Calculated properties

Cr₂V₃N₃ (chromium vanadium nitride) (I4/mmm, #139) was studied in DFT-r2SCAN (remark: the magnetic order is undecided), where its largest atomic moment equals 1.71 μB, its magnetisation equals 0.00 T and its size of the spin polarisation at Fermi level equals 0.00 %.

Within DFT-r2SCAN, MnCoP (Pnma) is found to have a largest atomic moment of 3.14 μB, a size of the spin polarisation at Fermi level of 48 % and a lead of parallel spins over the best other order of 50 meV per magnetic atom.

Within r2SCAN+U, FeNiSmCaO₆ (P2₁, #4) (remark: 4f moments left out) is found to have a largest atomic moment of 3.12 μB, a magnetisation of 0.54 T and a lead of parallel spins over the best other order of 20 meV per magnetic atom.

When MnWO4 (P2/c) is measured, the ordered moment is 4.42 μB (for Mn). Within r2SCAN+U, manganese tungsten oxide (I4₁md, #109) is found to have a largest atomic moment of 4.07 μB, a magnetisation of 0.00 T and a lead of parallel spins over the best other order of -11.7 meV per magnetic atom.